Simulation summary

1. thermal ALD of Pt on Pt(111) from Pt(acac)2, then B2H6, doses: 10 Pa for 2 s then 100 Pa for 10 s, with 5 s purges, acac: acetylacetonate: a mean-field microkinetic model on rev-vdW-DF2 (worse than guessing on published processes) (remark: this model missed its lab check; the model has no sink for the precursor's carbon, so any that stays limits growth; saturation is unsure, as dense layers rebuild the surface; no growth of Pt, with solid B favoured; that may be false, as this functional puts deposition too far uphill) net Pt GPC at 200 °C 0.00 atoms/nm², net Pt GPC at 300 °C 0.0076 atoms/nm², net Pt GPC at 400 °C 0.0084 atoms/nm²